Simulation summary

Formula & Space group & Case & Method & Remark & Result & experimental value \\
\hline
Al2WO6 & #162 & external pressure of 2.5 GPa & TASK & - & computed VBM–CBM gap 3.34 eV & - \\
Hf2Ni2AlSb & I-42d & - & HLE17 & doubtful: the gap is so narrow that the bands may be inverted & average electron effective mass 0.40 mₑ & - \\
Mn & #166 & +1% (0001) biaxial strain & MEAM (force field) & without LO-TO splitting & ω_max(Γ) 212 cm-1 & - \\
ilmenite NiTiO3 & #148 & ε_[0001] = -1%, uniaxial & r²SCAN+rVV10 & not the ground state & maximum local spin moment 1.650 μ_B; energy relative to the unstrained structure 0.712 meV atom⁻¹; axial stress under uniaxial loading (tensile positive) -2.293 GPa & unstrained NiTiO3 (trigonal, R-3): ordered moment 2.2 μB (for Ni, 4.2 K) \\
In3Ga2P2Sb3 & #5 & +0.8% (010) biaxial strain & GGA-PBEsol & - & energy relative to the unstrained structure 0.879 meV atom⁻¹; average of the two in-plane principal stresses (tension taken as positive) 0.618 GPa & - \\
Al3AsSb2 & #119 & ε_[001] = -1.5%, uniaxial & GGA-PBEsol & - & computed VBM–CBM gap 0.90 eV & - \\
HfTiTaN3 & #107 & - & MACE-MPA-0 (machine-learned potential) & - & lowest ω_opt(Γ) (< 0 if imaginary) 90.86 cm-1 & - \\
In3P2As & #31 & - & GFN1-xTB (tight binding) & - & volume per atom 27.0 A^3/atom & - \\
AlPS4 & #82 & +1.5% (001) biaxial strain & PET-OMat-S (machine-learned potential) & - & energy relative to the unstrained structure 0.691 meV atom⁻¹; average of the two in-plane principal stresses (tension taken as positive) 0.406 GPa & - \\
CdHg2Zn2Te5 & #160 & - & MGGAC & - & computed VBM–CBM gap 1.37 eV & - \\
NaLiSeO4 & #82 & - & DFT-LDA & doubtful: it relaxed to a cell whose proportions differ from the given one's by over 8% & lowest ω_opt(Γ) (< 0 if imaginary) 104.3 cm-1 & - \\
ZrMoS4 & #160 & - & optB88-vdW & - & density of states within about 0.2 eV of the Fermi energy 0.330 states/eV per atom & - \\
CaBi2TiO6 & R3 & - & MACE-MPA-0 (machine-learned potential) & - & C44 28.58 GPa; Poisson's ratio (Hill) 0.319; longitudinal sound velocity vl (polycrystalline) 4.208 km s⁻¹; transverse elastic wave velocity in the polycrystal 2.170 km s⁻¹; Debye temperature ΘD from the average sound velocity 295.6 K & - \\
Y2Ag2SeS3 & #8 & - & DFT-LDA & - & volume per atom 22.2 A^3/atom & - \\
Sc2InAlN4 & #156 & - & GGA-PBEsol & - & volume per atom 13.5 A^3/atom & - \\
MoPt2 & Immm & +1.6% biaxial strain in the (100) plane, other dimensions held & PET-OMat-S (machine-learned potential) & - & lowest ω_opt(Γ) (< 0 if imaginary) 91.94 cm-1 & - \\
AgAuSn4Bi6 & #1 & - & PET-MAD-S 1.6 (machine-learned potential) & - & Voigt–Reuss–Hill shear modulus 10.34 GPa; aggregate Young's modulus Y (VRH) 28.39 GPa; largest normal-mode wavenumber at the simulation cell's Brillouin-zone center 154.7 cm-1; mixing energy relative to AgSn2Bi3 and AuSn2Bi3 in the Cc structure -1.032 meV atom⁻¹; Poisson's ratio (Hill) 0.372; longitudinal sound velocity vl (polycrystalline) 2.609 km s⁻¹ & - \\
A15 V3Sn & - & - & TM & - & E_f -0.19 eV atom⁻¹ & formation enthalpy -66.9 kJ/mol, or -0.173 eV/atom (cubic, 298 K) \\
RbK3Se2 & #115 & - & PET-OMAD-S (machine-learned potential) & - & C44 5.88 GPa; Poisson's ratio (Hill) 0.327; longitudinal sound velocity vl (polycrystalline) 3.130 km s⁻¹; transverse elastic wave velocity in the polycrystal 1.588 km s⁻¹; Debye temperature ΘD from the average sound velocity 157.6 K & - \\
Cd4HgS4Se & #160 & - & GGA-PBEsol & - & bulk modulus B 59 GPa & - \\
Hf2Ge & I4/mcm & +0.5% uniaxial strain along [110] & r²SCAN & without LO-TO splitting & ω_max(Γ) 250 cm-1 & - \\
PbHfO3 & #160 & external pressure of 10 GPa & GGA-PBEsol & - & lowest ω_opt(Γ) (< 0 if imaginary) 65.73 cm-1 & - \\
TiCoNiAl & #216 & - & r²SCAN & - & E_f -0.64 eV atom⁻¹ & - \\
CaLaAuCu & #216 & - & vdW-DF-C09 & - & density of states within about 0.2 eV of the Fermi energy 0.657 states/eV per atom; mean Fermi velocity ⟨vF⟩ 4.632 10⁵ m/s & - \\